Calculated properties

We ran PBEsol on Fe substituting for Ga (site 1 of 3) in Ga3AlAs4 (Pm, #6) (1-in-12 replacement) and found that its substitution energy E_sub is 1.97 eV.
We ran PBEsol on O substituting for N in a sheet of BN (1-in-16 replacement) and found that its substitution energy E_sub is 1.70 eV.
When K2BiNbO6 (Fm-3m, #225) is calculated with PBEsol, the formation energy is -1.90 eV/atom.
When ScNbSi2 (Pmn2_1, #31) is calculated with PET-OMat-S+D3(BJ) (machine-learned potential), the lowest zone-center optical phonon frequency (negative if imaginary) is 148.1 cm^-1.